Computed values

At the r²SCAN level, a Mg_i center in diamond cubic Si in Fd-3m (lowest-energy state along the hop path) (remark: this method missed its lab check) shows a triply degenerate eigenvalue of the elastic dipole tensor (q = +2, EF = Ev, > 0 for dilatation of the crystal) of 8.5 eV.